| Crystal | Space group | Method | Remark | Highest Γ-point phonon frequency [cm⁻¹] |
|---|---|---|---|---|
| TaReS3Te | P3m1, trigonal | rVV10 | without LO-TO splitting | 371 |
| CuInTe2 | I-42d, tetragonal | PET-MAD-S 1.6 (machine-learned potential) | without LO-TO splitting | 173 |
| CuSnP2 | I-42d, tetragonal | PET-MAD-S 1.6 (machine-learned potential) | without LO-TO splitting | 330 |
| In5GaAs2Sb4 | P3m1, trigonal | r2SCAN meta-GGA | without LO-TO splitting | 240 |